Computed values

O-doped ML MoS2, 8.6 nm⁻² of O on S sites, recoil ejection of MoO from the surface, 18.8 eV recoil along the outward surface normal applied to MoO as a unit, bridging ligands included, 3 Mo-S, 2 Mo-O and 2 O-Mo surface bonds, Mo 1.63 Å beneath the topmost atom, 1.40 nm² supercell, T = 0 K, single MD trajectory by r2SCAN molecular dynamics → rise of the MoO (at 86.98 fs) 3.56 Å, rise of the MoO (at 107.1 fs) 4.05 Å, rise of the MoO (at 129.14 fs) 4.53 Å, rise of the MoO (at 153.56 fs) 5.03 Å, rise of the MoO (at 179.08 fs) 5.53 Å, rise of the MoO (at 206.17 fs) 6.04 Å